DFT results

Q: What does r2SCAN+rVV10 give for cesium mercury tin chloride (Cs₂HgSnCl₆) in Fm-3m, No. 225?
A: The cesium 5p occupation number per atom is 6.0, the Cs 5p-band center vs. VBM (occupied states) is -8.14 eV, the mercury 5d occupation number per atom is 10, the Hg 5d-band center vs. VBM (occupied states) is -6.79 eV, the tin 5s occupation number per atom is 1.9 and the Sn 5s-band center vs. VBM (occupied states) is -5.23 eV.

Q: What does r²SCAN give for cesium chromium oxide (Cs₂Cr₂O₇) in C2/c, No. 15?
A: The cesium 5p occupation number per atom is 5.9, the Cs 5p-band center vs. VBM (occupied states) is -5.47 eV, the chromium 3d occupation number per atom is 3.9, the Cr 3d-band center vs. VBM (occupied states) is -3.25 eV, the oxygen 2p occupation number per atom is 4.7 and the O 2p-band center vs. VBM (occupied states) is -1.77 eV.

Task: estimate the r²SCAN result for the Sr-Mg-Pt-In compound Sr₂MgPt₂In₃ in Cm, No. 8.
Answer: platinum 5d occupation number per atom 9.3, occupied Pt 5d band centre relative to EF -3.19 eV, indium 5s occupation number per atom 1.4, occupied In 5s band centre relative to EF -5.57 eV, indium 5p occupation number per atom 2.5 and occupied In 5p band centre relative to EF -2.52 eV

Task: estimate the r²SCAN result for palladium bismuth telluride (Pd₂Bi₂Te) in Cmc2₁, No. 36.
Answer: palladium 4d occupation number per atom 9.3, occupied Pd 4d band centre relative to EF -3.15 eV, bismuth 6s occupation number per atom 1.9, occupied Bi 6s band centre relative to EF -10.94 eV, bismuth 6p occupation number per atom 3.0 and occupied Bi 6p band centre relative to EF -3.17 eV

Q: What does r2SCAN+rVV10 give for defect chalcopyrite zinc aluminum telluride?
A: The zinc 3d occupation number per atom is 10, the Zn 3d-band center vs. VBM (occupied states) is -6.76 eV, the aluminum 3p occupation number per atom is 1.8, the tellurium 5s occupation number per atom is 1.7, the Te 5s-band center vs. VBM (occupied states) is -10.84 eV and the tellurium 5p occupation number per atom is 4.5.

Q: What does r²SCAN give for nickel platinum germanide (Ni₂PtGe₄) in R-3m, No. 166?
A: The nickel 3d occupation number per atom is 8.9, the occupied Ni 3d band centre relative to EF is -2.55 eV, the platinum 5d occupation number per atom is 8.9, the occupied Pt 5d band centre relative to EF is -4.05 eV, the germanium 4s occupation number per atom is 1.5 and the occupied Ge 4s band centre relative to EF is -8.99 eV.

Q: What does r²SCAN give for Rb2KScF6 in P21/c?
A: The fluorine 2p occupation number per atom is 5.7 and the F 2p-band center vs. VBM (occupied states) is -0.74 eV.

Q: What does r²SCAN give for the Pa-Os-Sn compound PaOsSn in P-62m, No. 189?
A: The protactinium 6d occupation number per atom is 3.1, the occupied Pa 6d band centre relative to EF is -3.16 eV, the protactinium 5f occupation number per atom is 1.6, the occupied Pa 5f band centre relative to EF is -1.64 eV, the osmium 5d occupation number per atom is 7.0 and the occupied Os 5d band centre relative to EF is -2.67 eV.